{"compound": "Mg₂YPd", "space_group": "Cmcm", "system": "gold incorporated on the palladium sublattice (Au_Pd), 1-in-6 replacement", "method": "AM05", "DOS near E_F (about ±0.4 eV) [states/eV per atom]": 0.580}
{"compound": "ZrSc₇Pt₄Zn₂", "space_group": "C2/m", "system": "dopants on nearby sites", "method": "r2SCAN meta-GGA", "DOS near E_F (about ±0.4 eV) [states/eV per atom]": 0.650, "pair binding energy (negative = bound) [eV]": 0.002}
{"compound": "BaSrPdAg", "space_group": "F4̄3m", "system": "neutral barium monovacancy (V_Ba), cell size N_atoms = 32", "method": "SOGGA", "DOS near E_F (about ±0.4 eV) [states/eV per atom]": 0.454}
{"compound": "Ca₂Rh₄InGa₃", "space_group": "P4̄m2", "method": "N12", "DOS near E_F (about ±0.4 eV) [states/eV per atom]": 0.412}